Calculations on a complex of a substitutional tellurium dopant and fluorine at an interstitial site in diamond cubic Si (space group Fd3̄m) (charge 0, spin 1/2, about C3v symmetry) with r2SCAN on HSE06 geometries (remark: the cell is far too small for this state; sensitive to the k-mesh) yield a summed spin population Σρ(F) of 0.00 electrons, a summed spin population Σρ(Si) of 0.97 electrons and a summed spin population Σρ(Te) of 0.03 electrons.